## (2×1)-reconstructed Si0.5Ge0.5(100) surface with one H bonded to each dimer atom and 3.3 HF per nm² added afterward, recoil ejection of GeHSiF3 from the surface, single trajectory, recoil energy 6.279 eV, whole GeHSiF3 group kicked along the outward surface normal, 2 Ge–Ge bonds to the surface, group's Ge atom 3.13 Å below the topmost atom, 1.22 nm² cell, 0 K
r2SCAN molecular dynamics results
greatest force pulling the GeHSiF3 back: 2.99 eV/Å
rise of the GeHSiF3 at the greatest force: 1.03 Å
angle of its flight from the normal (as the GeHSiF3 comes clear): 12 degrees
kinetic energy of its lateral motion (as the GeHSiF3 comes clear): 0.01 eV
kinetic energy of its rotation and vibration (as the GeHSiF3 comes clear): 0.83 eV
kinetic energy of the slab (as the GeHSiF3 comes clear): 0.65 eV